Computed values

[DFT (r2SCAN)] orthorhombic AsRhTi [No. 62]: calculated energy band gap = 0.00 eV
[DD-RSH-CAM with spin-orbit coupling] monoclinic CsS2SeTl [No. 9]: calculated energy band gap = 2.58 eV
[hybrid DFT (HSE06)] rhombohedral Mn2O3 [No. 148]: calculated energy band gap = 2.53 eV; vs experimental value: Mn2O3 (ζ, perovskite, P-1): band gap = 0.45 eV (direct)
[DD-r²SCANH with spin-orbit coupling] KBr3 [Pnma]: calculated energy band gap = 4.11 eV
[hybrid DFT (HSE06)] GeNb2Te4 [P21/c]: calculated energy band gap = 0.20 eV
[DFT (r2SCAN)] cubic AlP3 [No. 204]: calculated energy band gap = 0.00 eV
[hybrid DFT (HSE06)] monoclinic Ca4Cl5N [No. 12]: calculated energy band gap = 3.88 eV
[DFT (r2SCAN)] hexagonal BBeY [No. 187]: calculated energy band gap = 0.00 eV
[r²SCAN+rVV10] monoclinic InS4Sn2Tl [No. 12]: calculated energy band gap = 0.70 eV
[hybrid DFT (HSE06)] monoclinic K2S6Sn3 [No. 12]: calculated energy band gap = 1.27 eV
[hybrid DFT (HSE06)] monoclinic S2SnSr [No. 6]: calculated energy band gap = 0.40 eV
[hybrid DFT (HSE06)] SiIBr3 [R3m]: calculated energy band gap = 3.74 eV
[an optimally tuned hybrid with spin-orbit coupling] monoclinic KO5Sb3 [No. 14]: calculated energy band gap = 4.75 eV
[r²SCAN+rVV10] trigonal Cd5Hg3Zr [No. 157]: calculated energy band gap = 0.00 eV
[hybrid DFT (HSE06)] rhombohedral B2CsO6Sb [No. 148]: calculated energy band gap = 5.38 eV
[r²SCAN+rVV10] monoclinic In2(CH3)4(B12H12) [No. 12]: calculated energy band gap = 4.93 eV
[DD-r²SCANH with spin-orbit coupling] monoclinic Ag3RbTe2 [No. 12]: calculated energy band gap = 1.12 eV
[hybrid DFT (HSE06)] Tc7CuSi13 [Cc]: calculated energy band gap = 0.88 eV
[hybrid DFT (HSE06)] BaZr(BO3)2 [R-3]: calculated energy band gap = 6.06 eV
[hybrid DFT (HSE06)] monoclinic Br2MgO4 [No. 14]: calculated energy band gap = 3.43 eV
[hybrid DFT (HSE06)] ZnAlSbTe [Pmn21]: calculated energy band gap = 2.18 eV
[DFT (r2SCAN)] tetragonal Ga3Ta5 [No. 140]: calculated energy band gap = 0.00 eV
[DFT (r2SCAN)] cubic BiCa [No. 221]: calculated energy band gap = 0.00 eV
[DFT (r2SCAN)] rhombohedral NaP3Zn4 [No. 166]: calculated energy band gap = 0.69 eV
[DFT (r2SCAN)] rhombohedral Os3Sb2Ti2 [No. 160]: calculated energy band gap = 0.67 eV
[DD-r²SCANH with spin-orbit coupling] K2LiNbO4 [P21]: calculated energy band gap = 8.07 eV
[r²SCAN+rVV10] monoclinic Sc2Te9 [No. 12], non-spin-polarized: calculated energy band gap = 0.00 eV
[hybrid DFT (HSE06)] K2NiF4-type Rb2ZnF4 [I4/mmm]: calculated energy band gap = 6.84 eV
[hybrid DFT (HSE06)] trigonal ClGa2PS [No. 156]: calculated energy band gap = 1.95 eV
[hybrid DFT (HSE06)] hexagonal AlBrTe [No. 186]: calculated energy band gap = 3.22 eV
[GW (G0W0 from r²SCAN)] Si2OI2 [C2/m], start: r²SCAN: calculated energy band gap = 1.98 eV
[hybrid DFT (HSE06)] half-Heusler LaPtBi [F-43m]: calculated energy band gap = 0.00 eV